Computed values

Ti2Ag (I4/mmm), at 1.5 GPa | DFT-PBE (remark: doubtful: the average over energy may be far from the value at the Fermi level itself, and can even change the other way) | electronic density of states near the Fermi level (within about 0.2 eV) 0.734 states/eV per atom